Computed values

Compound	Case	Theory	Remark	Result
non-crystalline In–Ga–Zn oxide with [In]:[Ga]:[Zn] = 2:2:1	Ga atom (neighbours O at 1.79, 1.87, 1.88 and 2.00 Å; nearest metal Ga at 2.84 Å; 3.25 Å from the defect) at interstitial H (charge +1; as a hydroxyl; nearest metals Ga at 2.3 Å, Zn at 2.5 Å, Zn at 2.9 Å, In at 3.0 Å and In at 3.1 Å)	LAK ΔSCF on r2SCAN geometries	not checked against measurements; a learned potential made the glass; without the cell's charged background, about 0.2 eV higher per unit of positive charge	Ga 2p core-level binding energy shift relative to the Ga average in the defect-free film 0.18 eV
amorphous Ga2O3	metal with a share of the trapped electrons at interstitial H (charge -1; with two electrons trapped on metals)	HSE06 ΔSCF on r2SCAN geometries	not checked against measurements; a learned potential made the glass; without the cell's charged background, about 0.2 eV higher per unit of positive charge; most sites include a lasting rearrangement of the glass; most sites are probably less stable than at charge +1	mean shift in Ga 2p core-electron binding energy (ΔCEBE) across 29 sites where the atom is gallium, measured from that element's average in the defect-free film -0.60 eV; lowest Ga 2p binding energy shift among 29 Ga sites with respect to the Ga average in the defect-free film -1.34 eV; highest Ga 2p core-level shift among 29 Ga sites, relative to the mean Ga 2p binding energy of the defect-free film 0.09 eV; avg. ΔBE(Ga 2p) (20 sites bonded to 3 O, vs. mean Ga BE of the defect-free film) -0.62 eV; avg. ΔBE(Ga 2p) (8 sites bonded to 4 O, vs. mean Ga BE of the defect-free film) -0.63 eV
amorphous In-Ga-Zn oxide (In:Ga:Zn = 5:1:3)	Ga atom (neighbours O at 1.83, 1.83, 1.84 and 1.86 Å; nearest metal Zn at 3.20 Å), defect-free, quenched sample 2	HSE06 ΔSCF on r2SCAN geometries	not checked against measurements; a learned potential made the glass	Ga 2p core-level binding energy shift relative to the Ga average in the defect-free film -0.53 eV
amorphous InGaZnO4	Ga atom (neighbours O at 1.83, 1.83 and 1.88 Å; H at 1.55 Å; nearest metal Zn at 2.90 Å; 1.55 Å from the defect) at an O vacancy holding one H (charge -1; as H on metal; the missing O was bonded to 1 In, 1 Ga and 2 Zn; nearest metals Ga at 2.0 Å, In at 2.1 Å, Zn at 2.3 Å, Zn at 2.4 Å and In at 3.6 Å)	r2SCAN ΔSCF	not checked against measurements; a learned potential made the glass; it may ionize in a larger cell; metals trap two of the electrons, and in HSE06 such forms are almost never as stable as charge +1; without the cell's charged background, about 0.2 eV higher per unit of positive charge	Ga 2p core-level binding energy shift relative to the Ga average in the defect-free film -0.13 eV
amorphous oxide of Ga and Zn in the atomic ratio 5:1	metal with a share of the trapped electrons at interstitial H (charge -1; with two electrons trapped on metals)	HSE06 ΔSCF on r2SCAN geometries	not checked against measurements; a learned potential made the glass; without the cell's charged background, about 0.2 eV higher per unit of positive charge; some sites may ionize in a larger cell; some sites include a lasting rearrangement of the glass; most sites are probably less stable than at charge +1	mean shift in Ga 2p core-electron binding energy (ΔCEBE) across 12 sites where the atom is gallium, measured from that element's average in the defect-free film -0.61 eV; lowest Ga 2p binding energy shift among 12 Ga sites with respect to the Ga average in the defect-free film -1.12 eV; highest Ga 2p core-level shift among 12 Ga sites, relative to the mean Ga 2p binding energy of the defect-free film 0.05 eV
amorphous In-Ga-Zn oxide (In:Ga:Zn = 1:2:1)	Ga atom (with a share of the trapped electrons; neighbours O at 1.84, 1.86 and 1.91 Å; nearest metal Zn at 2.57 Å; 1.65 Å from the defect) at an O vacancy (charge 0; the missing O was bonded to 2 Ga and 1 Zn; nearest metals Zn at 1.6 Å, Ga at 1.6 Å, Ga at 1.6 Å, Ga at 3.1 Å and Ga at 3.3 Å)	HSE06 ΔSCF on r2SCAN geometries	not checked against measurements; a learned potential made the glass	Ga 2p core-level binding energy shift relative to the Ga average in the defect-free film -0.04 eV
amorphous oxide of In and Ga in the atomic ratio 1:5	Ga atom (neighbours O at 1.86, 1.87 and 1.92 Å; H at 1.53 Å; nearest metal Ga at 2.94 Å; 1.53 Å from the defect) at interstitial H (charge -1; as H on metal; nearest metals Ga at 1.5 Å, Ga at 2.5 Å, In at 2.5 Å, Ga at 3.0 Å and Ga at 3.2 Å)	LAK ΔSCF on r2SCAN geometries	not checked against measurements; a learned potential made the glass; usually not the lowest form at this charge; includes a lasting rearrangement of the glass; without the cell's charged background, about 0.2 eV higher per unit of positive charge	Ga 2p core-level binding energy shift relative to the Ga average in the defect-free film -0.50 eV
amorphous In-Ga-Zn oxide (In:Ga:Zn = 1:1:2)	Ga atom (with a share of the trapped electrons; neighbours O at 1.89, 1.92 and 1.93 Å; nearest metal Ga at 2.47 Å; 1.39 Å from the defect) at an O vacancy (charge 0; the missing O was bonded to 2 Ga and 1 Zn; nearest metals Ga at 1.4 Å, Ga at 1.4 Å, Zn at 2.1 Å, In at 3.1 Å and Zn at 3.2 Å)	r2SCAN ΔSCF	not checked against measurements; a learned potential made the glass	Ga 2p core-level binding energy shift relative to the Ga average in the defect-free film 0.11 eV